Simulation summary

Crystal, System, Functional, Remark, Result
bare Ru(0001) surface, "reaction Ru(acac)3 → C15H20O6Ru* + H* (by C-H scission; Ru(acac)3 = tris(acetylacetonato)ruthenium), 1.57 nm² periodic slab model", r2SCAN+rVV10, -, Bader charge of the reacting Ru atom at the transition state 0.07 e; Bader charge of the reacting C atom at the transition state -0.09 e; Bader charge of the reacting H atom at the transition state -0.04 e
"model Ru native oxide: disordered RuO₂ overlayer on Ru(0001), 3.8 OH per nm²", "reaction Ru(EtCp)2 → C14H17Ru* + H* (by C-H scission; Ru(EtCp)2 = bis(ethylcyclopentadienyl)ruthenium) at a full inhibitor layer of bis(dimethylamino)dimethylsilane (bound by SiMe2(NMe2)2 + H* → SiC4H12N* + C2H7N; 1.9 per nm²), less one molecule per cell,, 1.57 nm² periodic slab model", r2SCAN+rVV10, an unconfirmed saddle; one patch of a glass that a learned potential made, Bader charge of the reacting Ru atom at the transition state 1.24 e; Bader charge of the reacting O atom at the transition state -0.94 e; Bader charge of the reacting C atom at the transition state -0.36 e; Bader charge of the reacting H atom at the transition state 0.46 e